{"compound": "STa3Te", "space_group": "Cmcm, No. 63", "method": "rMS-RPBEl", "remark": "doubtful: it includes the strain energy of another functional's geometry", "formation energy per atom [eV per atom]": -0.40}
{"compound": "CsNa2TaS4", "space_group": "I-42m", "method": "PBEsol", "elastic constant C44 [GPa]": 6.01, "Voigt-Reuss-Hill Poisson ratio ν_VRH": 0.337, "polycrystalline longitudinal elastic wave velocity vl [km/s]": 3.072, "polycrystalline transverse sound velocity [km/s]": 1.523, "elastic-constant Debye temperature TD [K]": 166.2}
{"compound": "Cu2La3Zn", "space_group": "P4/mmm, No. 123", "system": "(110) facet, 5.1-Å-thick slab", "method": "rev-vdW-DF2", "calculated Eg [eV]": 0.00}
{"compound": "GaHfNi", "space_group": "P-62m, No. 189", "system": "substitutional Zn impurity at the Ga site (ZnGa), 1 out of 9", "method": "r2SCAN", "energy of substitution [eV]": 0.61}
{"compound": "Ge2OSc4", "space_group": "I4/mmm, No. 139", "system": "(100) facet, 4.1-Å-thick slab", "method": "PBEsol", "surface energy per unit area [J/m^2]": 1.32}
{"compound": "Al2PdPtZr2", "space_group": "P-6m2, No. 187", "system": "neutral vacancy on the Zr sublattice (VZr), 36-atom supercell", "method": "LDA", "electronic density of states near the Fermi level (within about 0.4 eV) [states/eV per atom]": 0.628}
{"compound": "AgCu2", "space_group": "Fd-3m", "system": "neutral Ag-on-Cu antisite, 48-atom cell, Cu-rich", "method": "r2SCAN", "E_f [eV]": 0.25}
{"compound": "Hf2Se10Sn2Ta", "space_group": "C2/m, No. 12", "system": "two-dimensional structure, layer count 2", "method": "PBEsol", "remark": "doubtful: the cells may differ in a second way, such as a distortion that only some of them made, so their differences needn't come from the stated change", "work function [eV]": 5.51}
{"compound": "AuCa2Pd3", "space_group": "R-3m, No. 166", "system": "neutral C at an interstitial site (C_i), 24-atom supercell", "method": "r²SCAN+rVV10+SOC", "electronic density of states near the Fermi level (within about 0.4 eV) [states/eV per atom]": 0.366}
{"compound": "Pb4S2Se3Sn4Te3", "space_group": "P2/m, No. 10", "method": "PET-MAD-S 1.6 (machine-learned potential)", "V/N [Å³ per atom]": 29.8}
{"compound": "FeIr3Zn2", "space_group": "Cmmm", "system": "(010) surface, 12.7 Å film", "method": "HSE06", "work function [eV]": 4.86}
{"compound": "Al4O7V", "space_group": "Cmcm, No. 63", "method": "PBEsol+DMFT", "max. long-lived d moment (PM state) [Bohr magnetons]": 2.957, "largest instantaneous d-electron local moment [Bohr magnetons]": 3.010}
{"compound": "Sc3Si5", "space_group": "P31m, No. 157", "system": "substitutional Ga impurity at the Si site (GaSi) (6-fold site), 1 out of 15", "method": "HSEsol", "electronic density of states near the Fermi level (within about 0.4 eV) [states/eV per atom]": 0.270}
{"compound": "Pt7Ti", "space_group": "C2/m, No. 12", "system": "substitutional Ta impurity at the Ti site (TaTi), 1 out of 4", "method": "HSE06", "energy of substitution [eV]": 0.47}
{"compound": "Cd3Hg2STe4", "space_group": "P1, No. 1", "system": "substitutional Zn impurity at the Cd site (ZnCd) (next to 4 Te), 1 out of 9", "method": "rev-vdW-DF2", "remark": "doubtful: it includes the strain energy of another functional's geometry", "energy of substitution [eV]": -0.10}
{"compound": "CuIrS2", "space_group": "R-3m, No. 166", "system": "(11-20) facet, 10.7-Å-thick slab", "method": "rev-vdW-DF2", "calculated Eg [eV]": 0.21}
{"compound": "AcSe2Tl", "space_group": "R-3m, No. 166", "system": "(10-10) facet, 13.0-Å-thick slab", "method": "BEEF-vdW", "EA [eV]": 3.37}
{"compound": "Ge2Ti2V", "space_group": "P4/mbm, No. 127", "method": "PBEsol", "V/N [Å³ per atom]": 15.0}
{"compound": "In2Pt3", "space_group": "P6_3/mmc, No. 194", "system": "substitutional Bi impurity at the Pt site (BiPt), 1 out of 24", "method": "optB88-vdW", "remark": "doubtful: it includes the strain energy of another functional's geometry", "energy of substitution [eV]": 2.03}
{"compound": "AuBr6Cs2Cu", "space_group": "I4/mmm, No. 139", "method": "r2SCAN", "mh* (harmonic average over directions) [m_0]": 0.308}
{"compound": "InRuZr", "space_group": "Cmcm, No. 63", "system": "(110) facet, 8.1-Å-thick slab", "method": "PBEsol", "surface energy per unit area [J/m^2]": 1.79}
{"compound": "InLiNiZr", "space_group": "F-43m, No. 216", "system": "neutral vacancy on the Ni sublattice (VNi), pure-element reservoirs, 32-atom supercell", "method": "HSE06", "remark": "doubtful: it includes the strain energy of another functional's geometry", "E_f [eV]": 2.78}
{"compound": "Al8Co5Mn2Rh", "space_group": "I4/mmm, No. 139", "method": "PBEsol", "electronic density of states near the Fermi level (within about 0.4 eV) [states/eV per atom]": 0.506, "spin polarization ratio near the Fermi energy [%]": -22.16, "largest local spin magnetic moment μ_spin [Bohr magnetons]": 1.942, "mixing energy relative to MnCo3Al4 and MnRh3Al4 in the P4/mmm structure [meV per atom]": 8.911}
{"compound": "Ca8In2Pt", "space_group": "C2/m, No. 12", "system": "(001) facet, 6.7-Å-thick slab", "method": "r²SCAN+SOC", "work function [eV]": 3.06}